Computed values

A pair made of W replacing Hf and C replacing O (W$_{\mathrm{Hf}}$–C$_{\mathrm{O}}$) in baddeleyite-type HfO$_{2}$ (charge state -1, 4-fold coordinated O site, C1 symmetry) was studied in r²SCAN, where its d(C–W) at the defect equals 1.857 Å and its total magnetic moment (spin contribution) equals 1 μ_B.